Calculated properties

bare GaAs(110), surface Ga atom (bonded to 3 As, and to C of the adsorbate; 0.1 Å below the adsorbate-free surface's top heavy atom) beside reacted GaMe3 (split into C2H6Ga (on As) and CH3 (on Ga)), coverage 0.74 per nm² / HSE06 ΔSCF on r2SCAN+rVV10 geometries (remark: its lab check passed, but had no case like this; its calibration, in a metal, may not carry over; other products may be lower) / core-level Ga 2p3/2 binding energy (from the vacuum level of the adsorbate-free surface, calibrated to one measured line): 1121.43 eV
GaN(10-10) fully covered with Ga-NH2 and N-H groups (one NH2 per top Ga, one H per top N), surface Ga atom (bonded to 4 N; 1.7 Å below the surface's top heavy atom; one of 6 alike) / HSE06 ΔSCF on r2SCAN+rVV10 geometries (remark: its lab check passed, but had no case like this; its calibration, in a metal, may not carry over) / core-level Ga 2p3/2 binding energy (from the vacuum level, calibrated to one measured line): 1121.19 eV
amorphous InGaZnO4 with 6.9 OH groups/nm², surface Ga atom (bonded to 4 O, and to N of the adsorbate; 2.6 Å below the adsorbate-free surface's top heavy atom) beside intact adsorbed N2H4, coverage 0.86 × 10¹⁴ cm⁻² / HSE06 ΔSCF on r2SCAN+rVV10 geometries (remark: its lab check passed, but had no case like this; one small patch, and a learned potential made the glass; the surface is metastable, as it has a lower form; its calibration, in a metal, may not carry over) / core-level Ga 2p3/2 binding energy (from the vacuum level of the adsorbate-free surface, calibrated to one measured line): 1122.15 eV
(010) β-Ga2O3 hydroxylated to 5.8 bridging and 5.8 terminal OH/nm², surface Ga atom (bonded to 4 O, and to S of the adsorbate; 1.9 Å below the adsorbate-free surface's top heavy atom) beside the adsorbed product of the step OH* + EtSH → SEt* + H2O, coverage 0.73 × 10¹⁴ cm⁻² / HSE06 ΔSCF on r2SCAN+rVV10 geometries (remark: its lab check passed, but had no case like this; its calibration, in a metal, may not carry over; the product may have lower forms) / core-level Ga 2p3/2 binding energy (from the vacuum level of the adsorbate-free surface, calibrated to one measured line): 1122.65 eV
gaseous isopropoxodimethylgallium (GaMe2(OiPr)), Ga atom (bonded to O and 2 C), isolated molecule / r2SCAN ΔSCF on r2SCAN+rVV10 geometries (remark: its lab check passed, but lacked some of these elements; its calibration, in a metal, may not carry over) / core-level Ga 2p3/2 binding energy (from the vacuum level, calibrated to one measured line): 1123.30 eV
clean NiSi(010) surface (indexed in Pnma with b as the shortest axis), Ga atom (in C2H5Ga; bonded to C, and to 2 Ni of the surface) of reacted GaEt3 (split into C2H5Ga (on Ni) and 2 × C2H5 (on Si)), coverage 0.89 × 10¹⁴ cm⁻² / r2SCAN ΔSCF on r2SCAN+rVV10 geometries (remark: its lab check passed, but had no case like this; the thin slab distorts; the surface is metastable, as it has a lower form; its calibration, in a metal, may not carry over; other products may be lower) / core-level Ga 2p3/2 binding energy (from the Fermi level, calibrated to one measured line): 1116.63 eV
hydroxyl-terminated α-Al2O3(0001) at a bridging OH coverage of 15.3 nm⁻², Ga atom (bonded to Cl, and to O of the surface) of intact adsorbed GaCl, coverage 0.73 × 10¹⁴ cm⁻² / r2SCAN ΔSCF on r2SCAN+rVV10 geometries (remark: its lab check passed, but had no case like this; partly dissociated, with a bond stretched by over 18%; its calibration, in a metal, may not carry over) / core-level Ga 2p3/2 binding energy (from the vacuum level of the adsorbate-free surface, calibrated to one measured line): 1121.66 eV
pristine monoclinic HfO2(-111), Ga atom (bonded to 3 C, and to O of the surface) of intact adsorbed GaMe3, coverage 0.76 × 10¹⁴ cm⁻² / HSE06 ΔSCF on r2SCAN+rVV10 geometries (remark: its lab check passed, but had no case like this; its calibration, in a metal, may not carry over) / core-level Ga 2p3/2 binding energy (from the vacuum level of the adsorbate-free surface, calibrated to one measured line): 1121.35 eV
amorphous SiO2 with 4.1 OH groups/nm², Ga atom (bonded to 3 O of the surface) of the adsorbed product of the step O-H* + (O)2GaEt* → (O)3Ga* + C2H6 (earlier: GaEt3 binds at O-H and loses Et as C2H6, then the grafted group loses Et as C2H6 to another O-H), coverage 0.69 × 10¹⁴ cm⁻² / PBEsol ΔSCF on r2SCAN+rVV10 geometries (remark: its lab check passed, but had no case like this; one small patch, and a learned potential made the glass; the surface is metastable, as it has a lower form; its calibration, in a metal, may not carry over; the product may have lower forms) / core-level Ga 2p3/2 binding energy (from the vacuum level of the adsorbate-free surface, calibrated to one measured line): 1125.02 eV